Calculated properties

[r²SCAN] CuNi2Sr (space group R-3m, #166): mean Bader atomic volume of strontium = 20.6 Å3, mean Bader atomic volume of nickel = 17.7 Å3, mean Bader atomic volume of copper = 18.3 Å3
[r²SCAN] CaSiO3-walstromite: second-order elastic constant C44 = 29.8 GPa, second-order elastic constant C55 = 33.9 GPa, second-order elastic constant C66 = 52.0 GPa, second-order elastic constant C14 = -3.5 GPa, second-order elastic constant C15 = 5.0 GPa, second-order elastic constant C16 = -13.1 GPa
[r²SCAN] Zr2Fe2Co15 (space group R-3m): per-atom electron population of the occupied Zr(4d) states = 3.1, occupied Zr 4d band center relative to the Fermi level = -2.73 eV, per-atom electron population of the occupied Fe(3d) states = 6.7, occupied Fe 3d band center relative to the Fermi level = -3.11 eV, per-atom electron population of the occupied Co(3d) states = 7.8, occupied Co 3d band center relative to the Fermi level = -2.87 eV
[r²SCAN] aktashite (Hg3Cu6As4S12): effective mass of electrons in the (001) plane = 0.17 mₑ, electron effective mass along c = 0.18 mₑ
[r²SCAN] RhSrO2 (space group Cmcm, #63): d ln μ/d ln V of the magnetic moment μ = 0.18, bulk modulus under hydrostatic loading = 90.1 GPa
[r²SCAN] Pd3Se (space group Cmcm, #63): unscreened plasma frequency = 2.90 eV, rms electron group velocity at EF = 4.65 ×10⁵ m/s, resistivity–mean free path product (ρλ) = 29.2 ×10⁻¹⁶ Ω m², minimum plasma frequency = 2.36 eV, ωp,max = 3.70 eV, product of resistivity and electron mean free path along the most favourable axis = 19.1 ×10⁻¹⁶ Ω m²
[r²SCAN] Hf15CaO31 (space group P1, #1): average QTAIM charge of Ca = 1.57 e, average QTAIM charge of Hf = 2.72 e, average QTAIM charge of O = -1.37 e
[HSE] BiCdCa2Sb (space group Cmc2_1, #36): calculated minimum direct energy gap = 0.64 eV, calculated electronic band gap Eg with SOC included = 0.15 eV, calculated smallest same-k valence-to-conduction gap with SOC = 0.23 eV
[r²SCAN] Mo4Sc (space group I4/m, #87): rigidity modulus = 73.1 GPa, elastic modulus = 195 GPa, Poisson ratio (ν) = 0.33, ρ_calc = 8.67 g/cc, bulk modulus under hydrostatic loading = 196 GPa, elastic anisotropy (universal index) = 0.43
[r²SCAN] Bi3LaBa4O12 (space group Im-3m, #229): bismuth electric field gradient (EFG) asymmetry parameter = 0.00, magnitude of the Bi quadrupole coupling constant = 312 MHz, highest Bi NQR frequency = 52.0 MHz
[r2SCAN+rVV10] ScLa2K3S6 (space group C2/m, #12): per-atom electron population of the occupied S(3p) states = 4.9, S 3p-band center vs. VBM (occupied states) = -1.19 eV
[r²SCAN] Ti2CP (space group P6_3/mmc, #194): Re(ε) at 633 nm = 8.4, imaginary part of the relative permittivity at 633 nm = 19
[r²SCAN] RhCoTiSc (space group P4mm, #99): Re(ε) at 633 nm = 6.4, imaginary part of the relative permittivity at 633 nm = 17
[r²SCAN] PdNi3LaB (space group P6/mmm, #191): principal component of the electric field gradient at the nickel site = 3.95 ×10²¹ V/m², nickel electric field gradient (EFG) asymmetry parameter = 0.51, magnitude of the Ni quadrupole coupling constant = 15.5 MHz, highest Ni NQR frequency = 8.07 MHz, principal component of the electric field gradient at the palladium site = -8.63 ×10²¹ V/m², palladium electric field gradient (EFG) asymmetry parameter = 0.00
[r²SCAN] Ga2In2Ag5 (space group C2/m, #12): principal component of the electric field gradient at the indium site = 15.6 ×10²¹ V/m², indium electric field gradient (EFG) asymmetry parameter = 0.03, magnitude of the In quadrupole coupling constant = 291 MHz, highest In NQR frequency = 48.5 MHz, principal component of the electric field gradient at the gallium site = -6.85 ×10²¹ V/m², gallium electric field gradient (EFG) asymmetry parameter = 0.46
[r2SCAN+rVV10] C4H5F2NO2 (space group P21/c): electron effective mass along the b axis = 1.6 mₑ, conduction-band effective mass normal to the (001) plane = 4.3 mₑ, electron mass parallel to the a-axis = 35 mₑ
[r²SCAN] Ir2Rh4Sc2C (space group I4/mmm, #139): interband contribution to ε2 at 0.5 eV = 52, interband contribution to ε2 at 0.75 eV = 40, interband contribution to ε2 at 1 eV = 35, interband contribution to ε2 at 1.25 eV = 21, interband contribution to ε2 at 1.5 eV = 19, interband contribution to ε2 at 2 eV = 24
[r²SCAN] RhV3Ta2 (space group P6_3/mmc, #194): unscreened plasma frequency = 3.18 eV, rms electron group velocity at EF = 2.62 ×10⁵ m/s, resistivity–mean free path product (ρλ) = 14.2 ×10⁻¹⁶ Ω m², minimum plasma frequency = 2.54 eV, ωp,max = 4.17 eV, product of resistivity and electron mean free path along the most favourable axis = 8.40 ×10⁻¹⁶ Ω m²
[r2SCAN+rVV10] Cs3ICl2 (space group P-3m1, #164): effective mass of electrons = 0.40 mₑ
[r²SCAN] Ga4Ni3MgLa2 (space group P-4m2, #115): calculated bandgap energy = 0.00 eV
[r²SCAN] YNi3Cu9 (space group C2/m): interband contribution to ε2 at 3 eV = 12, interband contribution to ε2 at 5 eV = 5.6
[r²SCAN] IrMgLa (space group Pnma, #62): unscreened Drude plasma energy = 3.29 eV, smallest principal value of unscreened ħω_p = 2.86 eV, lowest-energy plasmon = 12.48 eV, solar absorptance αs (opaque) = 43 %, visible light transmittance of a 10 nm film = 22 %, spectral extent of optical hyperbolicity = 0.00 eV
[r²SCAN] GaAgS2 (space group Pmn2_1, #31): formation enthalpy = -0.53 eV atom⁻¹; vs experiment: GaAgS2 (I-42d): formation enthalpy -0.7846 eV/atom (298 K, EMF)
[r2SCAN+rVV10] C26H42Si2 (space group P-1, #2): formation enthalpy = -0.04 eV atom⁻¹